Computed values

At the r2SCAN meta-GGA level, Al32SbN31 [P-43m, No. 215] shows a shear modulus of elasticity of 122 GPa and an E of 304 GPa. According to r2SCAN meta-GGA, Fe7Rh [P-6m2, No. 187] has a net spin moment of 2.6 μB per atom. According to r2SCAN meta-GGA, a neutral Ga monovacancy in Nb4GaC3 [P6_3/mmc, No. 194] (Ga-rich) has a formation enthalpy of 1.9 eV. According to r2SCAN meta-GGA, LaAu2Al3 [C2/m] has a net spin moment of 0.0 μB per atom. According to r2SCAN meta-GGA, a ScAl7Ti8N16(01-3) slab [P-1, No. 2] has a surface energy per unit area of 1.5 J/m^2. At the r2SCANh level, Sr4MnSn5O16 [C2/m, No. 12] shows an enthalpy of formation of -2.2 eV per atom. At the r2SCAN meta-GGA level, Cu16Zn7NiSn8Se24S8 [P1, No. 1] shows a net spin moment of 0.0 μB per atom. According to r2SCAN meta-GGA, MoZn3 [I4/mmm] has a K_0 of 140 GPa. According to HSE06 hybrid DFT, garnet Li3Nd3W2O12 (remark: 4f levels left out) has a calculated energy band gap of 4.8 eV. According to r2SCAN+rVV10, SrInBi [Pnma, No. 62] has an elongation of the equilibrium crystal habit of 1, a Wulff shape flatness of 1.118, an area fraction of the dominant facet family in the Wulff shape of 39 %, a ⟨γ⟩_Wulff of 0.57 J/m^2, an energy of formation for a particle 5 nanometres in size of -0.558 eV per atom and a Wulff crystal sphericity of 0.93. According to r2SCAN meta-GGA, Bi3Sb [R3m, No. 160] has an enthalpy of formation of 0.0 eV per atom. According to r2SCAN+rVV10, CaMgSb [I4/mmm, No. 139] has a shear modulus of elasticity of 34 GPa and an E of 82 GPa.